Computed values

crystal  symmetry  functional  modulus of rigidity [GPa]  Young's modulus E [GPa]
Bi₄Mn₇Hf₄  #164  r²SCAN  30  74
CdCu₂GeSe₂S₂  #5  r²SCAN+rVV10  27  71